At the LAK on r2SCAN geometries level, an H atom (neighbours Ga at 1.51 Å (which has 3 O), Zn at 2.15 Å (4 O); nearest O at 2.14 and 2.47 Å) at an O vacancy with one H 3.4 Å away (charge 0; as H on metal; the missing O was bonded to 2 Ga and 1 Zn; the metals nearest to the vacant site are Ga at 1.3 Å, Ga at 2.0 Å, Zn at 2.6 Å, Zn at 3.1 Å and Zn at 3.4 Å) in amorphous In-Ga-Zn oxide (In:Ga:Zn = 1:1:2) (remark: not checked against measurements; a learned potential made the glass; this form is never the stable one in HSE06) shows a ¹H a_iso of 4.0 MHz, a principal value of A(¹H) with the smallest magnitude of 2.5 MHz, a ¹H hyperfine coupling tensor principal component (intermediate in magnitude) of 3.2 MHz and a largest-magnitude eigenvalue of the ¹H hyperfine matrix of 6.3 MHz.